First-principles data

formula, symmetry, case, theory, remark, result
BiSnSbSe4, "R3m, No. 160", "neutral Sn on the Se site (Sn(Se)) (next to 3 Bi and 3 Sb), 28-atom host supercell", SCAN, -, calculated HOMO-LUMO gap 0.000 eV
WS2, P63/mmc, "neutral S vacancy, 24-atom cell, S-rich", LDA+SOC, doubtful: it includes the strain energy of another functional's geometry, energy of formation 3.53 eV
FeCoB2, Amm2, "(010) surface, 4.3 Å film", PBE, -, workfunction 4.65 eV
Heusler AlRu2Nb, -, -, PBEsol, -, density of electronic states g(E) within roughly 0.4 eV on either side of the Fermi level 0.119 states/eV per atom